DFT results

Formula  Symmetry  Case  Method  Remark  Specific surface energy [J/m²]
Sr$_2$InSn(110)  Fm$\bar{3}$m  t$_{film}$ = 11.3 Å  vdW-DF-cx  doubtful: it includes the strain energy of another functional's geometry  0.6
CsK2Cl3  Immm  (010) surface, 6.6 Å film  DFT-PBEsol  -  0.1
CoNi  P-6m2  (11-20) surface, 6.1 Å film  DFT-PBEsol  -  2.9
Cu2CdIn2Se5  Cm  (010) surface, 4.1 Å film  DFT-PBEsol  -  0.3
Pt$_3$AuZn$_2$(110)  P4/mmm  t$_{film}$ = 10.1 Å  DFT-PBEsol  -  1.7
BaSbO$_2$Cl(100)  Cmcm  t$_{film}$ = 5.8 Å  DFT-HSE06  -  0.6
RbSr$_2$BiO$_5$(100)  Immm  t$_{film}$ = 8.5 Å  MACE-MPA-0 (machine-learned potential)  -  0.6
V$_2$AuS$_4$(110)  Imm2  t$_{film}$ = 6.1 Å  DFT-HSE06  doubtful: it includes the strain energy of another functional's geometry  0.8
Mn3Pt  Pm-3m  (311) surface, 6.5 Å film  DFT-r2SCAN  doubtful  1.6
FeRuSrGe₂(1 0 0)  I-4m2, No. 119  4.1 Å thick film  DFT-HSE06  doubtful: it includes the strain energy of another functional's geometry  1.2
KInS(001)  Cmcm  t$_{film}$ = 6.0 Å  DFT-HSE06  doubtful: it includes the strain energy of another functional's geometry  0.2
Ba2MgF6  P-3m1  (10-10) surface, 9.9 Å film  optB88-vdW  doubtful: it includes the strain energy of another functional's geometry  0.9
Sr$_2$ScSbO$_6$(010)  P2$_1$/c  t$_{film}$ = 11.4 Å  DFT-r2SCAN  -  1.5
BaAgBiSe$_3$(010)  P2$_1$/m  t$_{film}$ = 6.4 Å  SevenNet-l3i5 (machine-learned potential)  -  0.4
Mn(10$\bar{1}$0)  P6$_3$/mmc  t$_{film}$ = 8.5 Å  MEAM (force field)  -  1.4
PaO$_2$(110)  Fm$\bar{3}$m  t$_{film}$ = 3.8 Å  DFT-HSE06  doubtful: it includes the strain energy of another functional's geometry  1.1
CoGa$_2$Al$_6$(001)  Immm  t$_{film}$ = 18.7 Å  DFT (LDA)  doubtful: it includes the strain energy of another functional's geometry  1.1
Sc$_3$Co$_2$Zn(110)  P4/mmm  t$_{film}$ = 8.7 Å  DFT-PBEsol  -  1.6
MgSc$_4$Ag(110)  P4/mmm  t$_{film}$ = 9.2 Å  HSE12  doubtful: it includes the strain energy of another functional's geometry  1.0
TiAl8  I4/mmm  (100) surface, 8.6 Å film  EAM (force field)  -  0.9
Sc8FeCu2  C2/m  (110) surface, 8.9 Å film  DFT-r2SCAN  -  1.5
NiSn2  Pnma  (010) surface, 4.0 Å film  DFT-HSE06  doubtful: it includes the strain energy of another functional's geometry  0.9
B20 PdAl(110)  -  t$_{film}$ = 13.7 Å  DFT-r2SCAN  -  1.9
Sr$_2$CdO$_3$(001)  Immm  t$_{film}$ = 10.4 Å  DFT-PBEsol  -  1.1
PbSnSTe(010)  P2$_1$/m  t$_{film}$ = 10.8 Å  DFT-PBEsol  -  0.4
Au$_2$AgZn(11$\bar{2}$0)  R$\bar{3}$m  t$_{film}$ = 13.1 Å  DFT-r2SCAN  -  1.0
Ni$_5$O$_8$(100)  C2/m  t$_{film}$ = 4.5 Å  DFT-PBEsol  not the ground state  0.6
In$_2$PSb(110)  Amm2  t$_{film}$ = 3.6 Å  MACE-MPA-0 (machine-learned potential)  doubtful  0.2
Pd$_6$SnSb$_2$(10$\bar{1}$0)  P$\bar{6}$2m  t$_{film}$ = 19.3 Å  MS-PBEl  doubtful: it includes the strain energy of another functional's geometry  1.0
RuCoGa2  Fm-3m  (110) surface, 8.3 Å film  SevenNet-l3i5 (machine-learned potential)  -  1.4
PdHg(110)  P2$_1$3  t$_{film}$ = 11.0 Å  DFT-r2SCAN  -  0.8
GaAl$_2$N$_3$(10$\bar{1}$0)  P31m  t$_{film}$ = 14.1 Å  SCAN  doubtful: it includes the strain energy of another functional's geometry  2.3